DFT results

According to GGA-PBE, LiTi3O4 (Cmmm, no. 65) has a density of states within about 0.2 eV of the Fermi level of 0.459 states/eV per atom.

According to LDA, Co3NiSi4 (R3) has a density of states within about 0.2 eV of the Fermi level of 0.382 states/eV per atom.

At the optB88-vdW level, TiWCu2 (P4mm, no. 99) shows a density of states within about 0.2 eV of the Fermi level of 1.128 states/eV per atom and a mean Fermi velocity of 2.175 10⁵ m/s.

According to GGA-PBE, Ti3InN4 (Pm-3m, no. 221) has a density of states within about 0.2 eV of the Fermi level of 0.496 states/eV per atom, a shear modulus (Hill average) of 129.0 GPa, a Young's modulus (Hill average) of 327.5 GPa, an elastic constant C11 of 403.0 GPa, an elastic constant C12 of 153.9 GPa and an elastic constant C44 of 132.1 GPa.

At the GGA-PBE level, CoFeSe2 (P-4m2, no. 115) (remark: doubtful) shows a density of states within about 0.2 eV of the Fermi level of 0.486 states/eV per atom.

At the GGA-PBEsol level, Ta2NbCN2 (Pm, no. 6) (+0.75% [010] uniaxial strain) shows a density of states within about 0.2 eV of the Fermi level of 0.221 states/eV per atom.

According to RPBE, rock salt SiC (Fm-3m, no. 225) has a density of states within about 0.2 eV of the Fermi level of 0.158 states/eV per atom and a mean Fermi velocity of 5.070 10⁵ m/s.

According to GGA-PBE, NbTi2MoN4 (P4/mmm) (on the lattice of HfTi2MoN4) has a density of states within about 0.2 eV of the Fermi level of 0.564 states/eV per atom.